Computed values

bare monoclinic ZrO2(-111), Si atom (bonded to 4 O, and to O of the surface) of intact adsorbed Si(OEt)4, coverage 0.75 per nm² by r²SCAN+rVV10 → minimum Si–O bond length 1.68 angstrom, d$_{max}$(Si–O) 1.74 angstrom, d(Si–O_surf) 1.74 angstrom, height z (z = 0 at the top heavy atom of the adsorbate-free surface) 1.3 angstrom